First-principles data

WReO₆ (tungsten rhenium oxide) in P4/mmm, tetragonal
functional: BLYP
remark: doubtful
average DOS within approximately ±0.4 eV of the Fermi level: 0.172 states/eV per atom

ordered Sn₀.₅Ge₀.₅ in P3m1, trigonal
functional: DFT-r2SCAN
average DOS within approximately ±0.4 eV of the Fermi level: 0.100 states/eV per atom

TiNb₃Al₂C₂ (titanium niobium aluminum carbide) in P3m1, trigonal, P incorporated on the C sublattice (next to 6 Nb), 1 in every 8 substituted
functional: DFT-PBE
average DOS within approximately ±0.4 eV of the Fermi level: 0.410 states/eV per atom

CuPt-ordered In₀.₅Ga₀.₅Sb, As incorporated on the Sb sublattice (next to 3 Ga and 1 In), 1 in every 14 substituted
functional: DFT (LDA)
average DOS within approximately ±0.4 eV of the Fermi level: 0.061 states/eV per atom

Mg-Ag compound MgAg in R3̄m, rhombohedral, Zn incorporated on the Mg sublattice, doped with 12.5% zinc
functional: DFT-PBEsol
average DOS within approximately ±0.4 eV of the Fermi level: 0.299 states/eV per atom

Ta₆CN₂ in P312, trigonal, neutral N vacancy defect (site 1 of 2), simulation box of 27 atoms
functional: vdW-DF
average DOS within approximately ±0.4 eV of the Fermi level: 0.448 states/eV per atom

WVSe₂Te₂ in P6̄m2, hexagonal
functional: optB88-vdW
average DOS within approximately ±0.4 eV of the Fermi level: 0.325 states/eV per atom
spin polarization near the Fermi level: -24.90 %
largest local magnetic moment (spin contribution): 0.904 μ_B

Fe5PtNi4 in Pmmm, Co substituting for Ni (next to 8 Fe, 3 Ni and 1 Pt), 25% Co
functional: DFT-PBEsol
average DOS within approximately ±0.4 eV of the Fermi level: 0.879 states/eV per atom
spin polarization near the Fermi level: -50.27 %
total spin moment m_s of the cell: 17.36 μ_B
largest local magnetic moment (spin contribution): 2.803 μ_B